Computed values

tantalum(III) nitride in P-62m, no. 189, B bound to the N vacancy, boron with 5 Ta in its first coordination shell / r²SCAN / d_min(B-Ta): 2.13 angstrom / off-centre distance of boron from the closest ideal nitrogen site (vacated): 0.02 angstrom